| formula | system | functional | remark | result |
|---|---|---|---|---|
| CoCp(CO)2 adsorbed on Co/Si-terminated CoSi(100) precovered with 20.5 Co per nm² | 1.56 nm² cell | rev-vdW-DF2 | a pose with a barely broken bond is lower; an adsorbed state may be short-lived; it may split as it lands | nearest-neighbor distance from adsorbate Co to surface Co 2.35 Å; shortest C–Co bond length between adsorbate and surface 1.95 Å; shortest O–Co bond length between adsorbate and surface 2.09 Å; longest C-C bond length in the adsorbate 1.50 Å; longest Co-C bond length in the adsorbate 2.24 Å; longest C-O bond length in the adsorbate 1.24 Å |
| Co(CH3NC(CH3)NCH2) on the Co(0001) surface | - | rev-vdW-DF2 | - | nearest-neighbor distance from adsorbate Co to surface Co 2.22 Å; shortest C–Co bond length between adsorbate and surface 2.12 Å; shortest N–Co bond length between adsorbate and surface 1.88 Å; longest C-N bond length in the adsorbate 1.46 Å; r(C–C) within the adsorbate 1.51 Å; d(Co–N) in the adsorbate 1.90 Å |
| adsorbed Co(CO) on Al/Co-terminated CoAl(110) | - | rev-vdW-DF2 | - | nearest-neighbor distance from adsorbate Co to surface Co 2.18 Å; shortest Co–Al bond length between adsorbate and surface 2.60 Å; shortest C–Co bond length between adsorbate and surface 1.76 Å; d(Co–C) in the adsorbate 1.96 Å; d(C–O) in the adsorbate 1.19 Å |